{"compound": "BaGeAs2O8", "space_group": "#12", "method": "GGA-PBEsol", "volume [A^3/atom]": 14}
{"compound": "ScIr3B2", "space_group": "#191", "method": "OFR2", "volume [A^3/atom]": 13}
{"compound": "Hf3Zn2Sn", "space_group": "#123", "method": "LDA", "volume [A^3/atom]": 18}
{"compound": "NbMoCu6", "space_group": "P4/mmm", "method": "MACE-MPA-0 (machine-learned potential)", "volume [A^3/atom]": 13}
{"compound": "Ag4SnSb", "space_group": "P4/mmm", "method": "AM05", "volume [A^3/atom]": 19}
{"compound": "KRbAuBr3I", "space_group": "#6", "method": "GGA-PBEsol", "volume [A^3/atom]": 37}
{"compound": "Mg3ZnSi2", "space_group": "Pn-3m", "method": "PET-OMat-S (machine-learned potential)", "volume [A^3/atom]": 20}
{"compound": "NbOCl2Br", "space_group": "#12", "method": "HSE06+D3(BJ)", "volume [A^3/atom]": 23}